r2SCAN + a Boltzmann size-effect model predicts that Ti2Rh in I4/mmm ((001) top surface, current in that plane and perpendicular to [100], single crystal with fully diffuse surfaces) (remark: not checked against measurements; its bulk resistivity comes from a calculation that missed its lab check) has a thin-film resistivity at 295 K and 5 nm thickness of 17.8 μΩ cm, a thin-film resistivity at 295 K and 10 nm thickness of 13.3 μΩ cm and a thin-film resistivity at 295 K and 20 nm thickness of 10.7 μΩ cm.